Formula; Space group; Functional; Remark; ΔH_f [eV per atom]
InBiS2 (indium bismuth sulfide); R3m, no. 160; RPA@r2SCAN; -; -0.5
LaIrAs2 (lanthanum iridium arsenide); R-3m, no. 166; PET-MAD-S 1.6 (machine-learned potential); -; -1.0
Ag2CdZn3Ga2S8; P1, no. 1; r2SCAN+SOC; doubtful: it includes the strain energy of another functional's geometry; -0.8
Y3AlO (yttrium aluminum oxide); Pm-3m, no. 221; HSE06; -; -1.4